Computed values

1. rhombohedral BiFeO3 [R3c], Se substituting for Fe, 1 in 8: r²SCAN cell parameter a 5.621 Å, cell parameter along the c axis 14.18 Å, mean dopant–neighbour distance over the 6 closest atoms 2.118 Å, ΔV/V (per-atom volumes) 3.833 %
2. CaCu$_2$SiS$_4$ [I$\bar{4}$2m, tetragonal], substitutional Pd on the Cu site ($\mathrm{Pd_{Cu}}$), site fraction 1/8: mBEEF total spin magnetic moment of the cell 1 μ_B, largest local magnetic moment (spin contribution) 0.494 μ_B
3. Mg$_2$TiIn$_3$S$_8$ [R$\bar{3}$m, rhombohedral]: r2SCAN-L density of states within about 0.4 eV of the Fermi energy 0.156 states/eV per atom, spin polarisation in the vicinity of the Fermi level 84.85 %, largest local magnetic moment (spin contribution) 0.799 μ_B
4. K$_4$ThO$_4$ [C2/m, monoclinic]: SevenNet-0 (machine-learned potential) polycrystalline shear modulus in the Voigt-Reuss-Hill approximation 16.81 GPa, VRH Young's modulus 42.20 GPa, ν$_{VRH}$ 0.255, speed of sound (longitudinal, polycrystalline) 3.663 km/s, polycrystalline shear wave velocity 2.100 km/s, elastic-constant Debye temperature T$_D$ 248.3 K
5. ScMnFe$_4$ [F$\bar{4}$3m, cubic]: r²SCAN formation energy -0.03 eV per atom
6. Ta$_3$MoAsP$_3$ [Amm2, orthorhombic]: LDA (remark: doubtful: it includes the strain energy of another functional's geometry) formation energy -0.83 eV per atom
7. MgRhCu2 [P4/mmm], neutral H interstitial, 32-atom cell: r²SCAN maximum host-atom displacement Δr$_{max}$ 0.078 Å
8. La2Ir3AgGa4 [P-4m2], neutral Ir vacancy (5-fold site), 30-atom cell, from the pure elements: r2SCAN+SOC (remark: doubtful: it includes the strain energy of another functional's geometry) formation energy 1.37 eV
9. NbW$_2$Mo$_8$ [C2/m, monoclinic], neutral C interstitial ($\mathrm{C_{i}}$), 33-site supercell, all Δμ = 0 relative to the elemental phases: r²SCAN formation energy 1.18 eV
10. NiCu$_2$Al(100) surface [I$\bar{4}$m2, tetragonal], 5.4-Å-thick slab: LDA (remark: doubtful) density of states within about 0.2 eV of the Fermi energy 0.484 states/eV per atom
11. Li$_2$Mn$_2$TiSe$_6$ [P$\bar{3}$1m, trigonal]: GGA-PBEsol density of states within about 0.4 eV of the Fermi energy 0.511 states/eV per atom, spin polarisation in the vicinity of the Fermi level -38.18 %, largest local magnetic moment (spin contribution) 2.315 μ_B
12. CoNiCuAl$_2$ [P3m1, trigonal], neutral Cu vacancy ($\mathrm{V_{Cu}}$), 30 atoms per supercell: r2SCAN-L density of states within about 0.4 eV of the Fermi energy 0.629 states/eV per atom
13. Ni$_3$Fe(11$\bar{2}$0) surface [R$\bar{3}$m, rhombohedral], 6.2-Å-thick slab: EAM (force field) surface energy γ 1.97 J/m^2
14. Na$_2$CN$_2$(100) surface [C2/m, monoclinic], 11.8-Å-thick slab: r2SCAN+D3(BJ) ionisation energy 4.27 eV
15. SrCuMnGe$_2$(100) surface [I$\bar{4}$m2, tetragonal], 8.4-Å-thick slab: HSE density of states within about 0.2 eV of the Fermi energy 0.235 states/eV per atom, spin polarisation in the vicinity of the Fermi level 83.98 %, largest local magnetic moment (spin contribution) 4.140 μ_B
16. Pt$_3$AgCu$_8$, film, in (001) orientation,, film thickness ~13 Å, {111}-oriented with respect to the parent cubic axes: HISS (remark: doubtful) density of states within about 0.2 eV of the Fermi energy 0.217 states/eV per atom
17. AuCu$_2$(110) surface [I4/mmm, tetragonal], 6.5-Å-thick slab: HSE (remark: doubtful) WF 4.80 eV
18. Sc$_5$CoAg$_4$(110) surface [P4/mmm, tetragonal], 6.9-Å-thick slab: r2SCAN+rVV10 density of states within about 0.2 eV of the Fermi energy 0.871 states/eV per atom, largest local magnetic moment (spin contribution) 1.355 μ_B
19. TaMoB, film, in (001) orientation,, around 8 Å in thickness, indices relative to the ordered structure's axes: r²SCAN WF 3.83 eV
20. Cs$_4$SrSn$_3$Se$_9$ [R3, rhombohedral]: HSE computed largest energy gap near the Fermi level 2.619 eV, computed gap between the highest occupied and lowest unoccupied levels 2.619 eV
21. GaAl$_2$P$_2$As [I$\bar{4}$m2, tetragonal]: PET-OMat-S (machine-learned potential) elastic constant C$_{44}$ 56.94 GPa, ν$_{VRH}$ 0.249, Vickers hardness (empirical model) 6.767 GPa
22. Ag3Ga2AlSe6 [I-4], Tl substituting for Ga (site 2 of 3), 1 in 4: HSE computed largest energy gap near the Fermi level 1.308 eV, computed gap between the highest occupied and lowest unoccupied levels 1.308 eV
23. Ti$_3$W$_4$(0001) surface [R$\bar{3}$m, rhombohedral], 12.7-Å-thick slab: LDA (remark: doubtful: it includes the strain energy of another functional's geometry) surface energy γ 3.40 J/m^2
24. SrPtAl$_2$ [R$\bar{3}$m, rhombohedral], neutral Pt on the Al site ($\mathrm{Pt_{Al}}$), 32 atoms per supercell: r²SCAN mean outward NN displacement Δr around the defect 0.026 Å, maximum host-atom displacement Δr$_{max}$ 0.432 Å